Calculations on ZrNbN2 [Pmmn] with GGA-PBEsol yield a formation enthalpy of -1.6 eV/atom.

Calculations on Zr3Pd4As4 [I-42m] with DD-r²SCANH yield a theoretical minimum direct band gap of 1.173 eV.

Calculations on Fe3Sn2Pb [Amm2] with GGA-PBEsol yield an electronic DOS in a window of about ±0.4 eV centered on the Fermi energy of 0.872 states/eV per atom, a spin polarization near the Fermi level of -27.81 %, a maximum zone-centre vibrational frequency of the computational cell of 252.9 cm⁻¹, a maximum local spin moment of 2.038 μ_B and an alloy formation enthalpy from the P6/mmm parent compounds FeSn and FePb of 20.18 meV/atom.

With r²SCAN, we obtain for Al2Te3 [Cc] (at 0.5 GPa) a lowest zone-centre optic mode frequency (negative when imaginary) of 45.98 cm⁻¹, an orientationally averaged electronic relative permittivity ε_r,∞ of 7.206 and a mean long-wavelength refractive index of 2.684.